{"formula": "CsMgAgS₂", "sg": "Cmme", "case": "-3% biaxial strain in the (010) plane", "xc": "HSE06", "remark": "without LO-TO splitting", "highest zone-center phonon [cm-1]": 398}
{"formula": "Ga4N2PAs", "sg": "I-42m", "xc": "PET-OMat-S (machine-learned potential)", "remark": "without LO-TO splitting", "highest zone-center phonon [cm-1]": 482}
{"formula": "LiScAuAl", "sg": "F-43m", "xc": "r2SCAN", "remark": "without LO-TO splitting", "highest zone-center phonon [cm-1]": 378}
{"formula": "ScSb₃SeTe₅", "sg": "Pm", "xc": "rVV10", "remark": "without LO-TO splitting", "highest zone-center phonon [cm-1]": 213}
{"formula": "Al₅N₂As₃", "sg": "R3m", "xc": "PET-MAD-S 1.6 (machine-learned potential)", "remark": "without LO-TO splitting", "highest zone-center phonon [cm-1]": 719}
{"formula": "BaNaAuF₆", "sg": "C2", "xc": "PBEsol", "remark": "without LO-TO splitting", "highest zone-center phonon [cm-1]": 624}
{"formula": "KZnSb", "sg": "F-43m", "xc": "LDA", "remark": "without LO-TO splitting", "highest zone-center phonon [cm-1]": 182}
{"formula": "RuSF", "sg": "P3m1", "xc": "LDA", "remark": "without LO-TO splitting", "highest zone-center phonon [cm-1]": 419}
{"formula": "WRu₃Si₄", "sg": "R3", "case": "on the lattice of WRu3Ge4", "xc": "PBEsol", "remark": "without LO-TO splitting", "highest zone-center phonon [cm-1]": 395}
{"formula": "LaAlSn", "sg": "P-6m2", "xc": "LDA", "remark": "without LO-TO splitting", "highest zone-center phonon [cm-1]": 318}
{"formula": "stannite-type Cu₂ZnGeSe₄", "case": "+5.4% shear strain between [001] and [100]", "xc": "PBEsol", "remark": "without LO-TO splitting", "highest zone-center phonon [cm-1]": 262}
{"formula": "2H-ScCuO₂", "sg": "P6₃/mmc", "xc": "r2SCAN", "remark": "without LO-TO splitting", "highest zone-center phonon [cm-1]": 746}
{"formula": "NaInGeO₄", "sg": "I-4", "xc": "r2SCAN", "remark": "without LO-TO splitting", "highest zone-center phonon [cm-1]": 802}
{"formula": "Hf₂V₃Co", "sg": "R-3m", "xc": "HSEsol", "remark": "without LO-TO splitting", "highest zone-center phonon [cm-1]": 342}
{"formula": "WAl", "sg": "P4/mmm", "case": "on the lattice of TiAl", "xc": "PBEsol", "remark": "without LO-TO splitting", "highest zone-center phonon [cm-1]": 329}
{"formula": "Ti₈Mo₂NiPt", "sg": "I4/mmm", "xc": "PET-OMAD-S (machine-learned potential)", "remark": "without LO-TO splitting", "highest zone-center phonon [cm-1]": 283}